Calculated properties

compound, case, method, remark, initial-state ΔBE(In 1s) vs. the In mean in the defect-free film [eV], "In 1s binding energy shift in the initial-state approximation, relative to the same atom without the defect [eV]"
amorphous In-Ga-Zn oxide (In:Ga:Zn = 3:1:2), "In atom (bonded to 6 O; 2.52 Å from the defect) at an O vacancy holding one H (charge +1; as H on metal; the missing O was bonded to 3 In; nearest metals In at 2.0 Å, In at 2.3 Å, In at 2.5 Å, Zn at 3.6 Å and In at 3.7 Å)", DFT-r2SCAN, "not checked against measurements; a learned potential made the glass; without the cell's charged background, about 0.2 eV higher per unit of positive charge; with the core hole its sign may differ", 0.40, 0.49
amorphous In-Zn oxide (In:Zn = 1:1), "In atom (neighbours O at 2.09, 2.15, 2.20, 2.28 and 2.35 Å; H at 1.97 Å; nearest metal In at 3.36 Å; 1.97 Å from the defect) at an O vacancy holding one H (charge +1; as H on metal; the missing O was bonded to 4 In; nearest metals In at 2.1 Å, In at 2.1 Å, In at 2.4 Å, In at 2.5 Å and In at 3.6 Å)", DFT-r2SCAN, "not checked against measurements; a learned potential made the glass; without the cell's charged background, about 0.2 eV higher per unit of positive charge; with the core hole its sign may differ", 0.11, 0.43
amorphous In-Ga-Zn oxide (In:Ga:Zn = 2:1:1), "In atom (bonded to 6 O; 3.60 Å from the defect) at interstitial H (charge -1; as H on metal; nearest metals Ga at 1.6 Å, Zn at 2.4 Å, In at 2.7 Å, In at 3.3 Å and In at 3.3 Å)", DFT-r2SCAN, "not checked against measurements; a learned potential made the glass; usually not the lowest form at this charge; without the cell's charged background, about 0.2 eV higher per unit of positive charge; with the core hole its sign may differ", -0.26, -0.38
low-density a-InGaZnO4 (ρ = 4.75 g/cm³), "In atom (bonded to 5 O and 1 H; to 6 O without the defect; 2.03 Å from the defect) at an O vacancy holding one H (charge +1; as H on metal; the missing O was bonded to 3 In; nearest metals In at 2.0 Å, In at 2.2 Å, In at 2.3 Å, Ga at 3.2 Å and Zn at 3.6 Å)", DFT-r2SCAN, "not checked against measurements; a learned potential made the glass; without the cell's charged background, about 0.2 eV higher per unit of positive charge; with the core hole its sign may differ", 0.02, 0.60